When the orthorhombic ordered InP0.5As0.5(010) surface (space group Pmc21) (7.3 Å slab) is calculated with HSE06, the theoretical band-gap energy is 1.58 eV.

When monoclinic Ni2Cu3AlIn4 (space group Cm) is calculated with PBEsol, the density of states within about 0.4 eV of the Fermi energy is 0.327 states/eV per atom and the formation energy referenced to the Cm phases of Ni2Cu3Al5 and Ni2Cu3In5 is 7.289 meV per atom.

When the tetragonal Ti2Ni2CuAl5(100) surface (space group P4/mbm) (17.4 Å slab) is calculated with r2SCAN, the surface formation energy is 2.07 J/m2.

When rhombohedral MgPb3S4 (space group R-3m) is calculated with r2SCAN+rVV10+SOC (remark: doubtful: it includes the strain energy of another functional's geometry), the enthalpy of formation is -0.84 eV/atom.

We ran r2SCAN+SOC on the tetragonal La2O(110) surface (space group P4/mmm) (12.8 Å slab) and found that its work function Φ is 2.42 eV.

When tetragonal Ti10TaNbSb4 (space group I-42m) is calculated with r2SCAN, the enthalpy of formation is -0.40 eV/atom.

When the Ti_Nb defect in trigonal HfNb2C3 (space group P-3m1) (1 out of 8) is calculated with r2SCAN, the cell length a is 3.198 Å, the length of lattice vector c is 7.825 Å, the average distance from the impurity site to the 6 nearest atoms is 2.229 Å and the change in average atomic volume is -0.719 %.

We ran PBEsol on tetragonal BaSrGe2N4 (space group I-4) and found that its theoretical band-gap energy is 2.58 eV.

When hexagonal Ru6Ge2Si (space group P-62m) is calculated with HISS, the density of states within about 0.4 eV of the Fermi energy is 0.764 states/eV per atom.

When the cubic PtPdCu2(110) surface (space group Fm-3m) (10.5 Å slab) is calculated with HSE06, the work function Φ is 5.30 eV.

When rhombohedral AgCu2Sn4 (space group R-3m) is calculated with HSE06, the theoretical band-gap energy is 0.00 eV.

When a neutral Au interstitial in MgAu5Bi (space group P4/mmm) (28-atom cell, from the pure elements) is calculated with HSE06 (remark: doubtful: it includes the strain energy of another functional's geometry), the ΔEf is -0.45 eV.

When the (001) surface of Sc2GaSn3 (space group I41/amd) (15.1 Å film) is calculated with r2SCAN+D3(BJ), the surface formation energy is 1.12 J/m2.

When the hexagonal lanthanum fluorosulfide(11-20) surface (space group P-6m2) (16.4 Å slab) is calculated with PBEsol, the surface formation energy is 0.90 J/m2.

When the neutral v_V defect (14-fold site) in tetragonal V5B2Ge (space group I4/mcm) (32-site supercell) is calculated with SOGGA11, the density of states within about 0.4 eV of the Fermi energy is 0.545 states/eV per atom.

When the orthorhombic YZn4Ga2(110) surface (space group Cmmm) (11.6 Å slab) is calculated with r2SCAN, the work function Φ is 4.49 eV.